Calculated properties

compound; symmetry; case; functional; remark; theoretical minimum direct energy gap [eV]
As2 Ba1 Ca1 Cd1; Cmc2_1, #36; (010) slab, 8.8 Å thick; HSE06; -; 1.075
SrSbS2I; P21/m; (110) surface, 12.6 Å film; HSE06; doubtful: the cells may differ in a second way, such as a distortion that only some of them made, so their differences needn't come from the stated change; 2.836
CaCO3-IIIb; -; (001) slab, 12.4 Å thick; HISS; -; 6.997
ordered In0.25Ga0.75As0.25Sb0.75; R3m, #160; (11-20) slab, 10.8 Å thick; PBEsol; -; 0.486
ordered Mg0.4Cd0.4Zn0.2S; Imm2, #44; (100) slab, 6.0 Å thick; HSE12s+SOC; -; 3.204
Ag1 S4 Sr1 Ta1; P2_1/m, #11; -; r2SCAN; -; 2.583
S1 Te1 W1; Pm, #6; free-standing 2D crystal, 2L; sX-LDA; -; 1.346
Li2O; Fm-3m; (311) surface, 5.5 Å film; PBEsol; -; 2.361